DFT results

Compound  Symmetry  Case  Functional  Result
ordered GeSe0.25S0.75  P-1  Be substitutional on Ge, an ordered alloy, on the 2i site with 3 S neighbours at a mean 2.44 Å  r2SCAN+rVV10  distance from the Be atom to its nearest neighbour, S (charge 0) 2.02 Å; displacement of the Be atom from the lattice site (charge 0) 0.96 Å; distance from the Be atom to its nearest neighbour, S (charge -2) 2.11 Å; displacement of the Be atom from the lattice site (charge -2) 0.47 Å
ordered GeSe0.75S0.25  P-1  Be substitutional on Ge, an ordered alloy, on the 2i site with 1 S + 2 Se neighbours at a mean 2.53 Å  DD-RSH-CAM  distance from the Be atom to its nearest neighbour, S (charge 0) 2.02 Å; displacement of the Be atom from the lattice site (charge 0) 0.99 Å